Ba3C4N2 [P2_1/c], temperature: 900, bands: hse06, carriers: electrons, doping: 19 by strained cells' stresses (r2SCAN) -> longitudinal modulus M passed to AMSET 81 GPa
KNa3Ta4Si8O28 [P1] by r2SCAN meta-GGA -> shear modulus 54 GPa, modulus of elasticity 130 GPa
Sc2Ga2O5 [P63/mmc] by HSE06 hybrid DFT -> computed E_g^dir 2.37 eV, D_calc 4.72 g/cm3, signed distance to the hull of all other phases (positive above) 215 meV atom⁻¹
intermetallic CsSnBi [C222_1] by HSE06 hybrid DFT -> computed band gap E_g 1.62 eV
intermetallic La3Y5Pd4 [P4/mmm] by r2SCAN meta-GGA -> maximum local magnetic moment 0.23 μ_B, spontaneous magnetization 0.00 T, absolute spin polarisation at the Fermi level 0.00 %, energy by which FM order is favored over the best competing order -32 meV per magnetic atom
Mg3HfNi8Ga4 [P-6m2] by r2SCAN, quasi-harmonic to first order -> average linear CTE at room temperature (r2SCAN) 13.2 ×10⁻⁶ K⁻¹, linear thermal expansivity α averaged from 300 K to 1000 K using the r2SCAN meta-GGA 13.8 ×10⁻⁶ K⁻¹, average Grüneisen parameter at room temperature (r2SCAN) 1.49, (∂P/∂T)_V at room temperature (r2SCAN) 4.19 MPa/K
NaLuO2 (sodium lutetium oxide) [R-3m] by r2SCAN meta-GGA -> net spin moment 0.00 Bohr magnetons per atom
MnSi(BO3)2 [R-3] by r2SCAN+U -> average volume per atom 8.7 Å³/atom
InGeSe3 [R-3] by r2SCAN+rVV10 -> dominant Raman peak position (shifts > 50 cm⁻¹) 155 1/cm, Raman scattering efficiency of the strongest peak above 50 cm⁻¹ 6145.1 10⁻⁹ per cm and steradian, total Raman scattering efficiency above 50 cm⁻¹ (excluding LO modes) 12300.5 10⁻⁹ per cm and steradian, area of the most intense Raman band as a percentage of the total spectral area 50 %, highest Γ-point phonon frequency without LO–TO splitting 321 1/cm
Lu3Al(TeO6)(BO3)2 [R3] by HSE06 hybrid DFT -> computed band gap E_g 5.71 eV
half-Heusler ZrNiGe [F-43m] by DFT (PBEsol) -> average volume per atom 16.4 Å³/atom
Cu2MgHfO4 [Pnnm] by r2SCAN+U -> compression modulus 135 GPa
YZn3 [Pnma] by r2SCAN meta-GGA -> net spin moment 0.00 Bohr magnetons per atom
CsPt9CuSiAs2 [Amm2] by r2SCAN meta-GGA -> 300 K resistivity of 8-nm-wide square nanowires calculated with the r²SCAN functional 35.5 μΩ cm
NaCu3TiSe4 (sodium copper titanium selenide) [P-43m], temperature: 300 by DFT (PBEsol) -> phonon thermal conductivity κ_ph in the best heat-conducting direction at room temperature (Boltzmann transport, PBEsol functional) 1.32 W m⁻¹ K⁻¹, PBEsol-BTE mean phonon thermal conductivity at room temperature neglecting phonon-isotope scattering 1.33 W m⁻¹ K⁻¹, four-phonon scattering fraction for heat-carrying phonons at room temperature (BTE, PBEsol) 16.2 %, Λ_50 (PBEsol phonon BTE, 300 K) 7.5 nm, phonon thermal conductivity in the a direction at room temperature from the BTE with PBEsol force constants 1.32 W m⁻¹ K⁻¹, b-axis lattice thermal conductivity κ_lat at room temperature (PBEsol, phonon BTE) 1.32 W m⁻¹ K⁻¹
ZnBeS2 (zinc beryllium sulfide) [I-42d], temperature: 300 by Boltzmann equation in r2SCAN+rVV10 -> average lattice thermal conductivity at room temperature (r2SCAN+rVV10) 22.4 W m⁻¹ K⁻¹, smallest eigenvalue of the κ_L tensor at room temperature (r2SCAN-BTE) 22.00 W m⁻¹ K⁻¹, lattice thermal conductivity anisotropy ratio κ_max/κ_min at room temperature (BTE, r2SCAN) 1.03, r2SCAN Boltzmann-equation mean phonon linewidth relative to frequency at room temperature 0.60 %, relative coherence contribution to the lattice thermal conductivity at room temperature (BTE, r2SCAN) 0.56 %
Bi2Po5 [R-3m] by r2SCAN+D4, from the Fermi surface -> mean intraband plasma frequency 6.91 eV
MoO3 (molybdenum oxide) [Pc] by r2SCAN+U -> D_calc 4.48 g/cm3, signed distance to the hull of all other phases (positive above) 5 meV atom⁻¹; vs measured: MoO3 (Pnma): density 4.69 g/cm³ (298 K)
BiTeI [R-3m], (0001) surface by r2SCAN+rVV10 -> surface formation energy 0.12 J/m2
IrSiTe [Pbca] by HSEsol -> formation energy -0.70 eV atom⁻¹
intermetallic TaZn3 [Pm-3m] by r2SCAN+rVV10 -> ω_p,a 4.91 eV, plasma frequency along the b axis 4.91 eV, c-axis plasma frequency 4.91 eV, plasma frequency maximized over polarization directions 4.91 eV
orthorhombic NiGe [Pnma] by r2SCAN meta-GGA -> formation energy -0.26 eV atom⁻¹
chalcopyrite CdSiAs2, wavelength: 850, thickness: 800, diameter: 10, bias: 2.8, gap: HSE06, bands: hse06 by HSE06, with r2SCAN's spin-orbit correction -> computed energy gap of the photodiode's absorbing layer 1.47 eV
LiPd4O5 [P2/m] by r2SCAN meta-GGA -> formation energy -0.85 eV atom⁻¹